Simulation summary

Within DFT (LDA), orthorhombic HfTiNi2GaBi [Fdd2, orthorhombic] (remark: doubtful: it includes the strain energy of another functional's geometry) is found to have a ΔE_mix vs. I-42d Hf2Ni2GaBi and I-42d Ti2Ni2GaBi of 9.719 meV per atom.